DFT results

Compound, Symmetry, Case, Method, Remark, Result, measured
ordered VS1.5Se0.5, -, "free-standing 2D crystal, under an in-plane biaxial strain of +1%", r2SCAN+rVV10, doubtful, EA 5.51 eV, -
ordered SnS0.5Te0.5, No. 8, "ε_[100] = -2%, uniaxial", PET-MAD-S 1.6 (machine-learned potential), -, ΔE vs. the undeformed cell 0.836 meV atom⁻¹; uniaxial tensile stress (negative in compression) -0.471 GPa, -
cubic SrTiO3, Pm-3m, on the lattice of BaTiO3, r2SCAN, doubtful, directionally averaged hole effective mass (harmonic mean) 1.210 mₑ, -
Ge1 Si5, No. 36, -, PBE, -, formation enthalpy 0.10 eV per atom, -
ordered GaSe0.5S0.5, No. 160, -, HSE06@PBE, -, theoretical smallest valence-to-conduction band gap at the same k-point 2.071 eV, -
Cu3 Mg2 Zn1, No. 166, -, PBEsol, doubtful: it includes the strain energy of another functional's geometry, formation enthalpy -0.17 eV per atom, -
germanium disulfide (GeS2), -, "free-standing 2D crystal, uniaxial ΔL/L0 = +3% along the in-plane direction orthogonal to a shortest lattice vector", vdW-DF-cx, -, E_vac − E_VBM 5.35 eV, -
CuGe2SnO5, P3m1, -, rev-vdW-DF2, -, unit cell dimension a 3.174 Å; c lattice constant 15.22 Å; mass per unit volume 5.096 g/cm^3; average nearest-neighbor distance 2.021 Å; d_min(O–first shell) 1.833 Å; largest O–ligand distance in the first coordination shell 2.116 Å, -
ordered Sn0.5Ge0.5, No. 186, -, SevenNet-0 (machine-learned potential), -, average volume per atom 30.0 A^3/atom, -
Zn2TiSnO6, R3, +1.5% uniaxial strain along [0001], PW91, -, theoretical smallest valence-to-conduction band gap at the same k-point 2.954 eV, -
filled skutterudite LaFe4As12, Im-3, -, PBE, -, maximum local spin moment 0.148 μ_B, -
C2 Co1 O6 Rb2, No. 43, -, PBE+U, -, formation enthalpy -1.91 eV per atom, -
hafnium carbide (HfC), No. 186, -, PBE, -, formation enthalpy -0.46 eV per atom, HfC (Fm-3m): formation enthalpy = -230.1 kJ/mol (298 K)
Ga2AlSb3, Cm, Cm order, PBEsol, -, formation enthalpy -0.13 eV per atom, -
antiperovskite ZnCo3C, -, -, LDA, -, total magnetic moment per atom 0.15 μB/atom, -
Al1 As1 In1 Sb1, No. 25, -, PBE, without LO-TO splitting, ω_max(Γ) 317 cm^-1, -